Computed values

Calculations on Ga6As3PN2 (P1) with PET-OMat-S (machine-learned potential) yield a formation energy from the elements of -0.30 eV/atom.
Calculations on Pb3STe2 (P-3m1) with PET-MAD-S 1.6 (machine-learned potential) yield a formation energy from the elements of -0.57 eV/atom.